First-principles data

| compound | symmetry | case | functional | result |
|---|---|---|---|---|
| (110) tetragonal Ti3Nb2Ru5 surface | P4/mmm, No. 123 | d_slab = 6.5 Å | DFT (r2SCAN) | nearest-neighbor distance averaged over all atoms 2.623 Å; film thickness t from the outermost nuclear positions 4.591 Å; minimum nearest-neighbour distance 2.542 Å |
| Ta2Nb3C2N3 | P3m1 | neutral C interstitial, 40-atom cell | r²SCAN+SOC | electronic density of states near the Fermi level (within about 0.4 eV) 0.281 states/eV per atom |